{"compound": "free-standing 2H-MoS2 monolayer with Ge at the Mo site", "method": "HSE06", "remark": "not checked against measurements", "formation energy when neutral (from diamond-structure Ge and bcc Mo) [eV]": 5.69}
{"compound": "Mo on Te's site in free-standing monolayer 2H-MoTe2", "method": "rev-vdW-DF2", "remark": "not checked against measurements", "formation energy when neutral (from bcc Mo and solid Te) [eV]": 3.94, "formation energy of the neutral defect under Mo-rich conditions [eV]": 3.68, "formation energy of the neutral defect under Te-rich conditions [eV]": 4.47}
{"compound": "CO on Se's site in free-standing monolayer 2H-WSe2", "method": "rev-vdW-DF2", "remark": "a lower bound, as the guest's own compounds aren't counted; not checked against measurements", "zero-charge formation energy under tungsten-rich conditions, with carbon from graphite and oxygen from O2 gas [eV]": -0.07, "zero-charge formation energy under selenium-rich conditions, with carbon from graphite and oxygen from O2 gas [eV]": 0.67}
{"compound": "Fe on S's site in free-standing monolayer 2H-WS2", "method": "HSE06", "remark": "a hybrid suits the metal reservoir poorly; not checked against measurements", "formation energy in the neutral charge state (chemical potentials from bcc Fe and α-S) [eV]": 3.79}